Q: What does WC give for WMnFeGa in F4̄3m?
A: The formation enthalpy is -0.1 eV per atom.

Task: estimate the r2SCAN meta-GGA result for Co₆PtGe₄ in P3m1 (remark: doubtful: it includes the strain energy of another functional's geometry).
Answer: formation enthalpy 0.0 eV per atom

Q: What does r²SCAN-L give for ScCu₄Cd in F4̄3m?
A: The formation enthalpy is -0.2 eV per atom.

Q: What does r2SCAN meta-GGA give for Pt₂Ni₂CuRu₃ in I4mm?
A: The formation enthalpy is 0.1 eV per atom.

Task: estimate the HSE06 hybrid DFT result for KRb₃I₄ in Cmmm.
Answer: formation enthalpy -1.7 eV per atom

Task: estimate the HSE06 hybrid DFT result for Rb2LiNF6 in Fm-3m.
Answer: formation enthalpy -1.4 eV per atom

Task: estimate the r2SCAN meta-GGA result for NaVCoP₂ in I4̄m2 (remark: doubtful).
Answer: formation enthalpy -0.6 eV per atom

Task: estimate the OFR2 result for Sr2RuAlO6 in Fm-3m (remark: not the ground state).
Answer: formation enthalpy -2.5 eV per atom

Q: What does PET-OMat-S (machine-learned potential) give for InSbSe₂ in R3̄m?
A: The formation enthalpy is -0.3 eV per atom.

Task: estimate the DFT (PBEsol) result for Sc₂MnGeO₆ in R3.
Answer: formation enthalpy -2.6 eV per atom

Q: What does r2SCAN meta-GGA give for Sc₅In₂N₇ in C2/m (C2/m-ordered, unlike-pair fraction 33%)?
A: The formation enthalpy is -1.5 eV per atom.

Task: estimate the r2SCAN meta-GGA result for NbRu₅PtAl₅ in I4̄m2.
Answer: formation enthalpy -0.8 eV per atom

Task: estimate the MACE-MPA-0 (machine-learned potential) result for SnAsO₄ in I4̄m2.
Answer: formation enthalpy -1.4 eV per atom

Q: What does DFT (PBEsol) give for Nb₃VAu₂ in C2/m?
A: The formation enthalpy is -0.1 eV per atom.

Task: estimate the AM05 result for Ni₂ZnSn₄ in R3̄m (remark: doubtful: it includes the strain energy of another functional's geometry).
Answer: formation enthalpy -0.2 eV per atom

Q: What does RPA@r²SCAN give for LaScCu₂O₄ in P3̄m1?
A: The formation enthalpy is -2.4 eV per atom.

Task: estimate the DFT (PBEsol) result for Sr₄MgO₅ in I4/m.
Answer: formation enthalpy -2.7 eV per atom

Task: estimate the vdW-DF2 result for Pd₇GeSi₆ in P4/mmm (remark: doubtful: it includes the strain energy of another functional's geometry).
Answer: formation enthalpy 0.2 eV per atom

Q: What does r2SCAN meta-GGA give for V8Ni in I4/mmm?
A: The formation enthalpy is -0.1 eV per atom.

Q: What does PET-OMAD-S (machine-learned potential) give for ZrMo₃Se₂Te₆ in P3m1 (remark: doubtful: it includes the strain energy of another functional's geometry)?
A: The formation enthalpy is -0.5 eV per atom.

Task: estimate the DFT (PBEsol) result for Pb₂Sn₄Se₅Te in P3m1.
Answer: formation enthalpy -0.4 eV per atom

Q: What does RPA@r²SCAN give for Ta₄AlGe in I422?
A: The formation enthalpy is -0.3 eV per atom.

Q: What does mBEEF give for MoCo₅ in Cmmm (remark: doubtful: it includes the strain energy of another functional's geometry)?
A: The formation enthalpy is 0.1 eV per atom.

Task: estimate the PET-MAD-S 1.6 (machine-learned potential) result for Ag₄CuBr₅ in R3m.
Answer: formation enthalpy -0.5 eV per atom

Task: estimate the r2SCAN meta-GGA result for Cd2GeSe4 in Aem2.
Answer: formation enthalpy -0.5 eV per atom

Q: What does HSE06 hybrid DFT give for RuAl5 in P4/mmm (remark: doubtful: it includes the strain energy of another functional's geometry)?
A: The formation enthalpy is -0.3 eV per atom.

Q: What does r2SCAN meta-GGA give for CaMgAu₄ in F4̄3m (remark: doubtful: it includes the strain energy of another functional's geometry)?
A: The formation enthalpy is -0.5 eV per atom.

Q: What does AM05 give for Ti2In3 in Fdd2 (remark: doubtful: it includes the strain energy of another functional's geometry)?
A: The formation enthalpy is -0.1 eV per atom.

Q: What does optPBE-vdW give for CaCd2AsSb in P3m1?
A: The formation enthalpy is -0.5 eV per atom.

Q: What does r2SCAN meta-GGA give for BiVF₆ in R3̄ (remark: doubtful: it relaxed to a cell whose proportions differ from the given one's by over 8%)?
A: The formation enthalpy is -2.9 eV per atom.

Q: What does OFR2 give for LaRe₂B₂ in I4/mmm?
A: The formation enthalpy is -0.2 eV per atom.

Q: What does DFT-LDA give for HfTiPd₆ in P4/mmm (remark: doubtful: it includes the strain energy of another functional's geometry)?
A: The formation enthalpy is -0.8 eV per atom.